MoSi₂ (C11b), (114)[1-10] symmetric tilt GB, Al on Si site, Si substitutional site, 2.6 Å off the boundary plane, 1 solute/0.81 nm² by r2SCAN meta-GGA (remark: not checked against measurements) => E_seg vs. substitutional solute in bulk MoSi₂ (E_seg < 0: segregation favored) -0.01 eV